TASK predicts that substitutional Al on an Ga site near the amorphous Al2O3/amorphous InGaZnO4 interface (1.1 Å into the amorphous InGaZnO4 from interface 1, at a site bonded to 4 O) (remark: one site in one model; shallow levels aren't counted) has an only stable charge state within the gap of amorphous InGaZnO4 of 0.00 e.

HSE06 predicts that substitutional C on an O site near the amorphous HfO2/amorphous InGaZnO4 interface (3.1 Å into the amorphous InGaZnO4 from interface 1) (remark: one site in one model; shallow levels aren't counted; includes a wider rearrangement of the stack) has an only stable charge state within the gap of amorphous InGaZnO4 of 6 e.

HSE06 predicts that substitutional Si on an Ga site near the amorphous SiO2/amorphous InGaZnO4 interface (6.2 Å into the amorphous InGaZnO4 from interface 2, at a site bonded to 5 O) (remark: one site in one model; shallow levels aren't counted) has an only stable charge state within the gap of amorphous InGaZnO4 of 1 e.